DFT results

Within r2SCAN+rVV10, Hf$_{6}$Zn$_{6}$N in No. 227 is found to have a volume of 16.0 Å³/atom.